Calculated properties

Calculations on F⁺ fragment ion production via e⁻ + SiF$_{2}$(NH$_{3}$) → SiF(NH$_{3}$) + F⁺ + 2e⁻ in the gas phase with PBE0-D3(BJ)//ωB97X-D3(BJ) (remark: not checked against measurements) yield a thermochemical threshold at 0 K of 23.68 eV.
With HSE06 hybrid DFT, we obtain for a Si dangling bond (backed by two Si and one O) with added F near the interface of SiO2 on Si(001) (model 3) (0.8 angstroms inside the silicon from interface 2) (remark: one site in one model; the site was built around H, so may be tight; a lower structure may be missing; not checked against measurements) an energy released on trapping interstitial fluorine from 8.1 Å inside the silicon (positive if bound, Fermi energy at the silicon valence band top) of 1.78 eV, an energy required to move the bound F to an interstitial site 8.1 Å into the Si when the Fermi level lies at mid-gap of Si of 2.89 eV and a F binding energy referenced to an interstitial site 8.1 Å inside the Si (Fermi energy at the CBM of Si, positive if favorable) of 3.01 eV.
With rev-vdW-DF2//r2SCAN+rVV10, we obtain for the removal of one surface atom as ZrF4(g) on rearranged form of fluorinated monoclinic ZrO2(-111), with F, after adsorbing 6.0 HF per nm² (1.33 nm² cell) (remark: not checked against measurements; a rebuilt layer, which a real surface needn't reach; an upper bound) an E$_{rem}$, lowest value among the sites found, any ligands sourced from the surface of 2.06 eV.
Calculations on the recoil ejection of GeH2 from the surface of H-terminated Si$_{0.5}$Ge$_{0.5}$(100)-(2×1) (one H per dimer atom) after addition of 2.4 HF per nm² (kick along the outward normal to the group GeH2 as a whole, which has 1 Ge-Si and 1 Ge-Ge bonds to the surface and whose Ge lies 2.98 Å below the highest atom, 1.22 nm² cell at 0 K, one trajectory after a recoil of 5.64 eV) with r2SCAN molecular dynamics yield an instantaneous restoring force experienced by the GeH$_{2}$ moiety at time 323.8 fs of 0.08 eV/Å.
With PBE0-D3(BJ)//ωB97X-D3(BJ), we obtain for H⁺ fragment ion production via e⁻ + Rh(O)H$_{2}$ → Rh(O)H + H⁺ + 2e⁻ in the gas phase (remark: not checked against measurements) a thermochemical threshold at 0 K of 16.03 eV.
With r2SCAN meta-GGA, we obtain for a dangling bond on a Ge atom back-bonded to three Ge atoms, with H added, near the interface between HfO$_{2}$ and Ge(001) (0.4 Å deep in Ge, interface 1, top HfO$_{2}$/Ge(001) interface) (remark: one site in one model; shallow levels aren't counted; a lower structure may be missing) a Fermi-level-independent charge state within the band gap of Ge of 0.00 e.
Calculations on Y/W co-doped tetragonal ZrO$_{2}$ (P42/nmc) with 12.5% Y and 6.25% W on the cation sites (0 GPa, Zr$_{26}$Y$_{4}$W$_{2}$O$_{64}$ quasirandom supercell, single configuration) with DFT (PBEsol) (remark: not checked against measurements; the tetragonal cell is distorted, and is tetragonal only on average) yield a min(a$_{pc}$, b$_{pc}$, c$_{pc}$) of 5.096 angstrom, an intermediate pseudocubic lattice parameter of 5.121 angstrom and a pseudocubic long-axis length of 5.205 angstrom.
With PBEsol on HSE06 geometries, we obtain for a Mg-for-Al substitution in sapphire (Al$_{2}$O$_{3}$) (charge +1, spin 1, about C1 symmetry, nucleus: O with 4 Al at 1.87 to 2.02 Å, 2.48 Å from the atom with the most spin) an isotropic hyperfine interaction with the oxygen-17 nucleus of -5.33 MHz, an A$_{dip}$(¹⁷O) (A∥ = A$_{iso}$ + 2A_dip) of -13.0 MHz, an electric quadrupole interaction constant eQV_zz/h of O-17 of -1.20 MHz and a Voronoi atomic spin population ρ of 0.163 electrons.
With scalar-relativistic Hartree-Fock, we obtain for a pair of neutral La and Hg atoms in vacuum (zero of energy at infinitely separated atoms, lowest electronic state obtained) (remark: not checked against measurements) an energy relative to the separated atoms at R = 0.4 Å of 9407.3 eV, an energy relative to the separated atoms at R = 0.45 Å of 6600.8 eV, an energy relative to the separated atoms at R = 0.5 Å of 4789.0 eV, an energy relative to the separated atoms at R = 0.6 Å of 2661.3 eV, an energy relative to the separated atoms at R = 0.7 Å of 1541.0 eV and an energy relative to the separated atoms at R = 0.8 Å of 940.1 eV.
Calculations on a Zn atom (bonded to 4 O; to 5 O without the defect; 2.24 Å from the defect) at an O vacancy (charge 0; the missing O was bonded to 1 Ga and 3 Zn; nearest metals Ga at 1.4 Å, Zn at 1.7 Å, Zn at 2.0 Å, Zn at 2.2 Å and In at 2.9 Å) in a-In–Ga–Zn–O with cation ratio In:Ga:Zn = 1:1:2 with r2SCAN meta-GGA (remark: such values missed their lab check; a learned potential made the glass) yield a ⁶⁷Zn NMR quadrupolar coupling parameter C_Q of -16.6 MHz and an electric-field-gradient (EFG) asymmetry η of 0.63.
With HSE06 hybrid DFT, we obtain for LiNi$_{2}$Si (Fm$\bar{3}$m, cubic) (remark: not checked against measurements; this method has a lower state, which isn't used) a ballistic conductance per unit area across the (001) plane of 1.13 ×10¹⁵ S/m², a ballistic conductance per unit area across the (110) plane of 1.18 ×10¹⁵ S/m², a ballistic conductance per unit area across the (111) plane of 1.23 ×10¹⁵ S/m² and a ⟨G/A⟩ in the ballistic limit, averaged over all plane normals of 1.18 ×10¹⁵ S/m².
With harmonic transition-state theory on RPBE//rev-vdW-DF2, we obtain for the reaction Ir(EtCp)(cod)* → Ir(cyclo[CCH2CH2CHCHCH2CH2CH])(EtCp)* + H* on Ir(111) precovered with 5.0 O per nm² (1.61 nm² cell, cod: 1,5-cyclooctadiene) (remark: the barrier may be too high, as the path starts above the reactants' lowest state; any barrier to entering the layer is left out; may be too fast, as any rise to the separated fragments isn't counted) a log10(reaction probability per collision from the gas) at 300 °C, site blocking by the layer ignored of -18.8.
Calculations on a Zn atom (bonded to 4 O at 1.91 to 2.13 Å) in amorphous In-Ga-Zn oxide (In:Ga:Zn = 10:1:1) (defect-free, quenched sample 1) with LAK on r2SCAN geometries (remark: such values missed their lab check; a learned potential made the glass) yield a ⁶⁷Zn NMR quadrupolar coupling parameter C_Q of 29.1 MHz.
Calculations on the etch step *NH + HBr(g) → Br (on 1 Al) + *NH-H (HBr splitting its H-Br bond) on AlN(10$\bar{1}$0) with each surface Al terminated by one F and each surface N by one H (cell area 0.93 nm²) with RPBE//r2SCAN+rVV10 (remark: not checked against measurements) yield an activation barrier relative to the adsorbed reactants of 2.53 eV, a saddle-point energy relative to the separated-reactant asymptote of 2.56 eV, an activation energy of the reverse reaction of 0.16 eV and an overall energy barrier (largest rise from any state to a later one) of 2.56 eV.
Calculations on a single Cu adatom at an A-type step on Cu(111) with 50% Mg in the edge row, at every other site with transition-state theory on RPBE with r2SCAN+rVV10's prefactor (remark: the same calculation in r2SCAN+rVV10 missed its lab check on barriers; the adatom is metastable, as it's lower once it enters or rearranges the surface; the added element's arrangement is assumed; only a scale, as the barrier is under 3 kT) yield a terrace hopping rate per path at 100 °C of 1.4e+11 s⁻¹, a terrace hopping rate per path at 250 °C of 2.9e+11 s⁻¹ and a terrace hopping rate per path at 400 °C of 4.5e+11 s⁻¹.
With ωB97M-V/SMD//B3LYP-D4 with 12 explicit outer waters, we obtain for aqueous [B(C4H4O6)(OH)] (trigonal planar, singlet, ligand bound by 2 alcohol O, protonated at carboxyl O ×2; ligand, in any protonation state: L-tartrate) a Σq_IAO(outer H2O) of 0.17 e.
Calculations on a free-standing HfO$_{2}$ slab (parent phase: polar orthorhombic Pca21, orientation: (111), cation layers: 8) (polar axis along c, 4 H$_{2}$O adsorbed on each surface per 45 Å² cell) with r2SCAN+rVV10 (remark: not checked against measurements) yield an expansion (+) or contraction (−) of the 7–8 cation layer spacing relative to bulk (numbering starts at the face the polarization points toward) of 0.5 %.
Calculations on Hf$_{0.5}$Zr$_{0.5}$O$_{2}$ doped with 12.5% W (cation-site basis) in the polar orthorhombic Pca2_1 phase, with 6.25% cation vacancies (cation-site basis) as charge compensation (zero external stress, one Zr$_{14}$Hf$_{12}$W$_{4}$O$_{64}$ SQS supercell, one domain, index 1 for the long axis and 3 for the polar axis, pointing along P relative to fluorite) with DFT-LDA (remark: not checked against measurements; functionals disagree widely) yield a stress-form piezoelectric constant (e33) of -2.41 C/m².
Calculations on an O atom (bonded to 2 In and 2 Zn; 3.16 Å from the defect) at an O vacancy (charge 0; the missing O was bonded to 3 In and 1 Zn; nearest metals In at 1.5 Å, Zn at 1.8 Å, In at 2.3 Å, In at 2.9 Å and Zn at 3.3 Å) in a-In–Ga–Zn–O with cation ratio In:Ga:Zn = 5:1:6 with r2SCAN meta-GGA (remark: such values missed their lab check; a learned potential made the glass) yield a C_Q(¹⁷O) of -2.81 MHz and an electric-field-gradient (EFG) asymmetry η of 0.36.
With r2SCAN-D4//ωB97X-D3(BJ), we obtain for the gas-phase dissociative electron attachment e⁻ + Ta(OEt)5 → Ta(OEt)4⁻ + OEt (remark: not checked against measurements; a structure keeps a stray imaginary mode) a thermochemical threshold at 0 K of 3.74 eV.
With HSE06 hybrid DFT, we obtain for CsCl-type YTl (structure optimized with r2SCAN) a ballistic conductance per unit area across the (001) plane of 0.402 ×10¹⁵ S/m², a ballistic conductance per unit area across the (110) plane of 0.424 ×10¹⁵ S/m² and a ballistic conductance per unit area across the (111) plane of 0.421 ×10¹⁵ S/m².
With scalar-relativistic r2SCAN, we obtain for a pair of neutral Mg and Fe atoms in vacuum (zero of energy at infinitely separated atoms, lowest electronic state obtained) (remark: not checked against measurements) an energy relative to the separated atoms at R = 1 Å of 56.37 eV, an energy relative to the separated atoms at R = 1.1 Å of 35.39 eV, an energy relative to the separated atoms at R = 1.2 Å of 22.78 eV, an energy relative to the separated atoms at R = 1.3 Å of 15.04 eV, an energy relative to the separated atoms at R = 1.4 Å of 10.18 eV and an energy relative to the separated atoms at R = 1.5 Å of 7.043 eV.
Calculations on a surface N atom (bonded to 2 H, and to O of the adsorbate; 1.1 Å above the adsorbate-free surface's top heavy atom) beside reacted O3 (split into O2 (on Si) and H2NO (with NH2 from the slab, with no bond to the surface)) on β-Si$_{3}$N$_{4}$(0001) surface with 6.0 NH$_{2}$ and 6.0 NH groups per nm² (areal coverage of 0.67 per square nanometer) with r2SCAN on r2SCAN+rVV10 geometries (remark: other products may be lower) yield an initial-state Bader charge of N (no core hole) of -0.40 e.
Calculations on a Li-for-Al substitution in RuAl (Pm$\bar{3}$m, cubic) (element-rich limits at μ$_{i}$ = μ$_{i}$(pure element) or where a vacancy formation energy reaches zero, other compounds neglected) with r2SCAN meta-GGA (remark: not checked against measurements) yield a heat of solution of bulk lithium at the Ru-rich limit of 1.29 eV and a heat of solution of bulk lithium at the Al-rich limit of 2.72 eV.
Calculations on the aqueous conversion of [Mg(H2O)6]²⁺ (octahedral, singlet) to [Mg(H2O)5]²⁺ (trigonal bipyramidal, singlet) (H₂O(l) used to balance the equation) with r2SCAN-D4/SMD//B3LYP-D4 with no outer waters (remark: not checked against measurements) yield a standard Gibbs energy change (ΔG°, 25 °C) of 20.1 kJ/mol.
Calculations on CH$_{3}$C(a) → CH$_{2}$C(a) + H(a) on the Si-terminated (111) face of TiSi$_{2}$, Strukturbericht C54 with optB88-vdW//rev-vdW-DF2 (remark: not checked against measurements) yield a ΔE of reaction with adsorbates at infinite separation of 0.18 eV.
With B2GP-PLYP-D3(BJ)//ωB97X-D3(BJ), we obtain for gaseous SiPhCl3 (name: trichloro(phenyl)silane) (remark: not checked against measurements) a vertical IP of 9.65 eV, an AIE of 9.32 eV, an adiabatic electron affinity of 0.34 eV and an anion vertical electron detachment energy (VEDE) of 2.50 eV.
Calculations on the 13 O atoms (those within 4 Å of the defect) at an O vacancy holding one H (charge -1; as H on metal; the missing O was bonded to 2 In and 1 Ga; nearest metals In at 1.9 Å, In at 2.5 Å, Ga at 3.1 Å, Ga at 3.7 Å and Ga at 3.8 Å) in InGaZnO$_{4}$ in the amorphous phase with r2SCAN meta-GGA (remark: not checked against measurements; a learned potential made the glass; it may ionize in a larger cell; metals trap two of the electrons, and in HSE06 such forms are almost never as stable as charge +1; without the cell's charged background, about 0.2 eV higher per unit of positive charge) yield an average initial-state O 1s BE shift vs. the same atoms in the defect-free cell of -0.05 eV.
Calculations on a surface Ru atom (bonded to 9 Ru, and to O of the adsorbate; 1.2 Å below the adsorbate-free surface's top heavy atom) beside intact adsorbed EtOH on Ru(0001) with a quarter monolayer of atomic oxygen adsorbed at hcp hollows in a (2×2) arrangement (areal coverage of 0.99 per square nanometer) with r2SCAN on r2SCAN+rVV10 geometries yield an initial-state Bader charge of Ru (no core hole) of 0.15 e and an atoms-in-molecules (AIM) charge on Ru with the core vacancy present and its charge counted of -0.14 e.
With LAK on r2SCAN geometries, we obtain for an In atom (bonded to 5 O; to 6 O without the defect; 3.20 Å from the defect) at interstitial H (charge -1; as H on metal; nearest metals Zn at 1.7 Å, Zn at 1.9 Å, In at 2.5 Å, Zn at 2.6 Å and Zn at 2.7 Å) in amorphous In-Zn-O with In:Zn = 1:5 (remark: such values missed their lab check, which had only other elements; a learned potential made the glass; usually not the lowest form at this charge) a quadrupole coupling constant C_Q of ¹¹⁵In of 134 MHz.
With ωB97M-V//ωB97X-D3(BJ), we obtain for the gas-phase dissociation PH(iPr)⁺ (rearranged) → P(iPr)⁺ (rearranged) + H (remark: not checked against measurements) a ΔE$_{diss}$(0 K) of 3.43 eV.
Calculations on Si on the Al site at the 180° domain boundary on the (10$\bar{1}$0) plane in wurtzite AlN (IDB* (zigzag), biaxial (0001) strain of +4%, defect charge state +1, areal density on the wall 1/(94 Å²), wall motion with no bowing or kinks allowed) with LDA on r2SCAN+rVV10 geometries (remark: not checked against measurements; uncorrected for its images' field, which can attract the wall) yield an activation energy for the domain wall to step through the defect (easier direction) of 2.263 eV, a ΔE‡ of the domain-wall step through the defect, harder direction of 2.414 eV, an overall barrier to wall passage through the defect, lower-barrier direction of 2.352 eV and an overall DW propagation barrier across the defect site (harder direction) of 2.414 eV.